According to PBEsol, Ge2ZrTiO8 (Cmm2) has a bulk modulus K of 218 GPa. At the PBEsol+DMFT level, ScCuMnGe2 (I-4m2) shows a calculated band gap of 0.00 eV. According to r2SCAN, EuOH (R-3m) has a largest local magnetic moment (spin contribution) of 6.085 μ_B. At the HSE06 level, Y2LuGaO (P4/mmm) (at 15 GPa) shows a mean atomic volume of 17.8 A^3/atom.